DFT results

C14H4Te12 (P-1)
functional: HSE06+D3(BJ)
theoretical band gap: 0.90 eV

hexagonal BiInBa6Sb (P-6)
functional: SevenNet-0 (machine-learned potential)
remark: without LO-TO splitting
highest zone-center phonon frequency: 78 cm-1

monoclinic Cu2Ni4Fe (C2/m)
functional: EAM (force field)
volume: 11.3 Å³/atom

NiCo6Al (P4/mmm)
functional: PBEsol
elastic constant C13: 181.9 GPa
elastic constant C33: 282.6 GPa
elastic constant C44: 129.1 GPa
largest spin moment on one atom: 1.663 μB
Poisson's ratio (Hill average): 0.327

chalcopyrite CuGaS2 (I-42d)
functional: LDA
theoretical band gap: 1.03 eV
expt.: band gap 2.49 eV

TiMo2Al2 (P4/mbm)
functional: PBEsol
formation energy: -0.20 eV/atom

cubic AlCuAgMn (F-43m), (001) plane strained biaxially by +2%
functional: LDA
density of states within about 0.2 eV of the Fermi level: 0.348 states/eV per atom
mean Fermi velocity: 7.408 10⁵ m/s
spin polarisation near the Fermi level: -5.62 %
largest spin moment on one atom: 3.327 μB
magnetocrystalline anisotropy (positive for an easy axis): 0.003 meV/atom
magnetocrystalline anisotropy per volume (positive for an easy axis): 0.031 MJ/m³

triclinic In2MgSeSTe2 (P1), P1 ordering, 50% unlike pairs
functional: HSE06
formation energy: -0.74 eV/atom

tetragonal Mo2N (I41/amd)
functional: PBEsol+DMFT
largest lasting moment of a d shell in the paramagnet: 0.113 μB
largest instantaneous moment of a d shell: 1.735 μB
mass enhancement of the quasiparticles: 1.146

monoclinic Al4GaInSe6 (Cm), strained +1.12% in shear between [010] and [001]
functional: r2SCAN+D3(BJ)
energy relative to the unstrained cell: 0.075 meV/atom
shear stress: 0.084 GPa

triclinic AuSe2Br6 (P-1), at p = 4 GPa
functional: r2SCAN+D4
density of states within about 0.2 eV of the Fermi level: 0.302 states/eV per atom

rhombohedral SnCu2GeS6 (R3)
functional: HSE06+D3(BJ)
theoretical band gap: 0.00 eV

CdZn3SnO6 (R3m)
functional: TPSS
remark: doubtful: it includes the strain energy of another functional's geometry
formation energy: -1.35 eV/atom

orthorhombic SnHg5Se4Te2 (Pmm2)
functional: PET-MAD-S 1.6 (machine-learned potential)
volume: 26.5 Å³/atom

orthorhombic PtZnO3 (Cmmm)
functional: WC
remark: doubtful: it includes the strain energy of another functional's geometry
formation energy: -0.94 eV/atom

pyrite-type PbO2 (Pa-3)
functional: optB86b-vdW
remark: doubtful: it includes the strain energy of another functional's geometry
formation energy: -0.99 eV/atom
expt.: PbO2 (tetragonal, P42/mnm): formation enthalpy -276.6 kJ/mol (293 K)

tetragonal AgCu2Pd (P4/mmm)
functional: PBEsol
volume: 13.5 Å³/atom

trigonal Co2Cu2In3Sb3 (P3m1)
functional: PBEsol
density of states within about 0.2 eV of the Fermi level: 0.485 states/eV per atom
shear modulus (Hill average): 36.16 GPa
Young's modulus (Hill average): 96.01 GPa
elastic constant C11: 138.2 GPa
elastic constant C12: 82.61 GPa
elastic constant C13: 67.35 GPa

rhombohedral Ga3Rh4Sc (R-3m)
functional: vdW-DF-cx
theoretical band gap: 0.00 eV

orthorhombic Zn4HgS3Se2 (Imm2)
functional: PBEsol
hole mass (harmonic mean over directions): 0.259 m_e

monoclinic AgNCO (Pm), Pm ordering, 0% unlike pairs
functional: r2SCAN+D3(BJ)
volume: 13.7 Å³/atom

K2LiAs (Cmcm)
functional: r²SCAN
shear modulus (Hill average): 10.18 GPa
Young's modulus (Hill average): 25.78 GPa
Poisson's ratio (Hill average): 0.266
longitudinal speed of sound in a polycrystal: 3.814 km/s
transverse speed of sound in a polycrystal: 2.155 km/s

monoclinic Al6Ir3Co3Ta4 (C2)
functional: MS-B86bl
net magnetic moment: 0.31 μB/atom

KMgBiCl6 (P312), at 3 GPa
functional: HSE06
onset of strong absorption (10 per μm): 5.110 eV
reflectance at 589 nm: 9.134 %
refractive index at 589 nm: 1.866
extinction coefficient at 589 nm: 0.000
refractive index at 193 nm: 2.466
extinction coefficient at 193 nm: 0.532

hexagonal InSeBr (P63mc)
functional: r2SCAN+D4
theoretical band gap: 2.06 eV

cubic InRu2Pa (Fm-3m), (001) plane strained biaxially by -1.6%
functional: PBEsol
energy relative to the unstrained cell: 0.636 meV/atom
mean in-plane stress, positive in tension: -0.645 GPa

orthorhombic CoTa (Pmma)
functional: SCAN+rVV10
density of states within about 0.4 eV of the Fermi level: 0.876 states/eV per atom

monoclinic PdY2Ge (P21/m)
functional: MACE-MPA-0 (machine-learned potential)
shear modulus (Hill average): 30.70 GPa
Young's modulus (Hill average): 81.05 GPa
Poisson's ratio (Hill average): 0.320
longitudinal speed of sound in a polycrystal: 4.247 km/s
transverse speed of sound in a polycrystal: 2.184 km/s
elastic Debye temperature: 256.0 K

trigonal CrRuTlO6 (P-31c)
functional: r²SCAN
volume: 11.7 Å³/atom

trigonal AlK2F6 (P-3m1)
functional: WC
volume: 13.9 Å³/atom

monoclinic MnSr2O3 (C2/c), (001) plane strained biaxially by -1%
functional: PBEsol
remark: not the ground state
volume: 15.0 Å³/atom

rhombohedral Ga3N2P (R32), using the Ga3N2As cell parameters
functional: HSE06
mean electron effective mass: 0.28 m_e